Computed values

Crystal & Symmetry & Case & Method & Remark & Result \\
\hline
ZrBrCl & - & sheet & HISS & doubtful & ionization energy 4.47 eV \\
MnFe$_5$ & P6/mmm, no. 191 & - & PET-OMat-S (machine-learned potential) & - & atomic volume 10.8 A^3/atom \\
Ti$_2$NbCN$_2$ & I4/mmm, no. 139 & neutral C interstitial, 30-atom cell & HSE & - & near-Fermi-level density of states (DOS, window half-width ≈ 0.4 eV) 0.270 states/eV per atom \\
W6Mo3Cr3C2N10 & Cm & - & GGA-PBEsol & - & E$_f$ -0.44 eV atom⁻¹ \\
NaRhSe$_2$ & R$\bar{3}$m, no. 166 & - & HSE & - & calculated largest gap near E$_F$ 1.642 eV; calculated energy of the lowest unoccupied state relative to the highest occupied state 1.642 eV \\
BaIr$_2$O$_6$ & P$\bar{3}$1m, no. 162 & neutral O monovacancy, 27-atom cell & BLYP & - & near-Fermi-level density of states (DOS, window half-width ≈ 0.4 eV) 0.587 states/eV per atom \\
La$_3$ScI$_4$Br$_4$ & Cm, no. 8 & - & r²SCAN+D3(BJ)-ATM & - & E$_f$ -1.92 eV atom⁻¹ \\
Bi4S5Se & C2/m & (010) surface, 4.0 Å film & HSE12s & - & calculated E$_{gap}$ 2.05 eV \\
MgRh3B & Pm-3m & - & WC & - & E$_f$ -0.37 eV atom⁻¹ \\
cadmium metastannate(11$\bar{2}$0) surface & R3c, no. 161 & 5.5 Å film & r²SCAN+D3(BJ)-ATM & - & electron affinity χ 4.88 eV \\
CuSn$_2$(100) surface & Pnma, no. 62 & 8.0 Å film & HSE & - & near-Fermi-level density of states (DOS, window half-width ≈ 0.2 eV) 0.394 states/eV per atom \\
SrRuIr$_2$Ga$_4$ & R$\bar{3}$m, no. 166 & Na-on-Sr substitution, 1 in 4 & HISS & - & near-Fermi-level density of states (DOS, window half-width ≈ 0.4 eV) 0.286 states/eV per atom \\
Hf$_3$Rh$_2$PdAl$_3$ & P31m, no. 157 & neutral Al-on-Rh antisite defect, 27-atom cell & r²SCAN+SOC & - & near-Fermi-level density of states (DOS, window half-width ≈ 0.4 eV) 0.387 states/eV per atom \\
HfNb$_2$VC$_4$ & I4/mmm, no. 139 & - & r²SCAN+SOC & - & near-Fermi-level density of states (DOS, window half-width ≈ 0.2 eV) 0.378 states/eV per atom \\
Zr$_2$PtGa$_2$ & P4/mbm, no. 127 & - & HISS & - & near-Fermi-level density of states (DOS, window half-width ≈ 0.2 eV) 0.199 states/eV per atom \\
TiSiSb & - & thin (100)-oriented layer, about 9 Å thick (on the ordered crystal's own axes), with Zr for the outermost Ti & HSE & - & calculated E$_{gap}$ 0.00 eV \\
Sr2Pt4Zn3Al & P-4m2 & neutral Zn-on-Pt antisite (site 1 of 3), 40-atom cell & r²SCAN & - & average outward relaxation of the first-neighbor shell around the defect 0.005 angstrom; largest displacement of a host atom 0.048 angstrom \\
Ca8Al11NiO26 & P-4 & - & r²SCAN+rVV10 & - & largest single-site spin moment (m$_{max}$) 1.974 Bohr magnetons \\
MgSc$_2$TaN$_4$ & P2/m, no. 10 & W-on-Ta substitution, 1 in 4 & r²SCAN & - & a-axis lattice constant 5.382 angstrom; unit-cell edge length b 3.114 angstrom; unit-cell edge length c 5.407 angstrom; ⟨d⟩ from the doped site to its 6 NNs 2.161 angstrom; atomic volume change ΔΩ/Ω$_0$ -0.592 % \\
ScHf4N5 & C2/m & O substituting for N (site 1 of 3), 1 in 15 & BEEF-vdW & doubtful: it includes the strain energy of another functional's geometry & substitution energy E$_{sub}$ -1.04 eV \\
La$_2$Rh(11$\bar{2}$0) surface & R$\bar{3}$m, no. 166 & 10.6 Å film & optPBE-vdW & - & near-Fermi-level density of states (DOS, window half-width ≈ 0.2 eV) 1.018 states/eV per atom \\
iron trialuminide & P4$_2$/mnm, no. 136 & - & B1WC & - & calculated E$_{gap}$ 0.87 eV \\
CuCNS & P63mc & Ta substituting for Cu, 1 in 8 & r²SCAN+D3(BJ) & doubtful: differences from other cells or methods may come from unequal k-meshes, smearings or other settings & largest single-site spin moment (m$_{max}$) 0.506 Bohr magnetons \\
LaYCo$_2$(010) surface & Amm2, no. 38 & 10.0 Å film & HSE & doubtful: it includes the strain energy of another functional's geometry & γ$_{surf}$ 1.15 J/m^2 \\
MnPSe$_4$ & C2/m, no. 12 & two-dimensional crystal, 2 layers & r²SCAN+rVV10 & - & magnetic moment per atom 0.40 μB/atom \\
Fe$_3$Al$_2$Si$_3$ & P$\bar{1}$, no. 2 & Zn-on-Al substitution (15-fold site), 1 in 8 & GGA-PBEsol & - & calculated energy of the lowest unoccupied state relative to the highest occupied state 0.000 eV \\
B$_4$N$_3$P & Amm2, no. 38 & neutral P-on-B antisite defect (next to 2 N), 64-atom cell, from the pure elements & HSE & doubtful: it includes the strain energy of another functional's geometry & formation energy E$_f$ 6.37 eV \\
K$_2$AgAuSeS & Cm, no. 8 & - & MACE-MPA-0 (machine-learned potential) & - & atomic volume 27.6 A^3/atom \\
TiAl3-type Pd$_3$In & I4/mmm, no. 139 & Ag-on-Pd substitution (site 1 of 2), 1 in 24 & HSE & - & near-Fermi-level density of states (DOS, window half-width ≈ 0.4 eV) 0.268 states/eV per atom \\
Mg$_3$Y$_2$Co$_2$ & Cmmm, no. 65 & - & r²SCAN & - & calculated E$_{gap}$ 0.00 eV \\
MgLa$_6$Sn & P4/mmm, no. 123 & - & GGA-PBEsol & - & atomic volume 30.9 A^3/atom \\
La$_2$Zn$_3$GaGe$_4$ & P$\bar{4}$m2, no. 115 & neutral Zn-on-La antisite defect, 30-atom cell & r²SCAN & - & average outward relaxation of the first-neighbor shell around the defect -0.051 angstrom; largest displacement of a host atom 0.369 angstrom \\